First-principles data

CaPt2 in P63/mmc
functional: r2SCAN+SOC
mean density of states in a window of roughly ±0.4 eV centred on EF: 0.534 states/eV per atom

RbTe in P-62m
functional: PBEsol
average volume per atom: 44.8 Å³ per atom

Pd7Au6Sn3 in P4/mmm, neutral tin vacancy (V_Sn) (next to 12 Pd), 32-atom cell
functional: r2SCAN
mean density of states in a window of roughly ±0.4 eV centred on EF: 0.397 states/eV per atom

PdPtGe in P3m1, (11-20) face, 4.1 Å film
functional: r2SCAN
surface energy: 1.38 J/m2

Sr5Si2As in Fmmm, germanium-on-arsenic substitution (Ge_As), 1 in 4
functional: HSE06
mean density of states in a window of roughly ±0.4 eV centred on EF: 0.249 states/eV per atom

Nb8AsP7 in Amm2, neutral niobium interstitial (Nb_i), 32-atom cell
functional: r2SCAN
mean density of states in a window of roughly ±0.4 eV centred on EF: 0.332 states/eV per atom

TaNb2Mo5 in I4/mmm, (100) face, 11.2 Å film
functional: PET-MAD-S 1.6 (machine-learned potential)
surface energy: 2.79 J/m2

Sn4S5 in I4/m, (001) face, 5.5 Å film
functional: LDA
remark: doubtful: it includes the strain energy of another functional's geometry
surface energy: 0.28 J/m2

RhCu2In in I-4m2, (100) face, 7.8 Å film
functional: r2SCAN+SOC
remark: doubtful
mean density of states in a window of roughly ±0.2 eV centred on EF: 0.506 states/eV per atom

Zr3TiTe8 in C2/m, neutral fluorine interstitial (F_i), 24-atom cell, from the pure elements
functional: r2SCAN+SOC
remark: doubtful: it includes the strain energy of another functional's geometry
E_f: -2.04 eV

Y3CBi in P4/mbm, (100) face, 3.4 Å film
functional: LDA
remark: doubtful: it includes the strain energy of another functional's geometry
surface energy: 1.29 J/m2

MnAt2 in C2/m
functional: r2SCAN
maximum spin magnetic moment on a single atom: 4.634 Bohr magnetons